Calculated properties

Compound  Symmetry  Theory  Average Fermi velocity [10⁵ m/s]  Largest local spin magnetic moment μ_spin [μB]  expt.
alpha-MnTe  P63/mmc  DFT-PBEsol  2.890  3.929  ordered moment 5 μB (NiAs type, for Mn)